Task: estimate the r²SCAN ΔSCF on r²SCAN+rVV10 geometries result for a surface Mg atom (bonded to 5 O, and to C of the adsorbate; 0.2 Å above the adsorbate-free surface's top heavy atom) beside intact adsorbed hexafluorobutadiene on clean (100)-oriented MgO surface (at a coverage of 0.71/nm²) (remark: its lab check passed, but had no case like this; at best metastable, as a reacted form is lower).
Answer: Mg 2p3/2 binding energy shift relative to the substrate peak 0.74 eV, Mg 2p3/2 XPS shift due to initial-state effects, measured from the substrate's own peak 0.63 eV and final-state contribution to the Mg 2p3/2 core-level shift relative to the substrate peak 0.11 eV